DFT (PBE) gives the neutral point defect V_Ba in tetragonal Ba2TiO4 in I4/mmm (35-site supercell) an avg. 1NN radial relaxation around the defect (+ outward, − inward) of 0.104 Å and a maximum change in position of a host atom of 0.170 Å.

PBE+D3(BJ) gives a freestanding sheet of hexagonal HfSe2 in P6_3/mmc (thickness 1 layer) a nearest-neighbor distance averaged over all atoms of 2.693 Å, a thickness d from the bottommost to the topmost atom of 3.373 Å and a lattice parameter a of 3.638 Å.

r2SCAN meta-GGA predicts that trigonal Ag2In3 (0001) in P-3m1 (slab thickness = 17.5 Å) has a nearest-neighbor distance averaged over all atoms of 2.853 Å, a slab thickness d between the centres of the outermost atoms of 16.22 Å and a minimum distance between any two atoms of 2.751 Å.

DFT-LDA predicts that monoclinic GeSiN2O in Cc (remark: doubtful: it includes the strain energy of another functional's geometry) has a ΔHf of -1.4 eV per atom.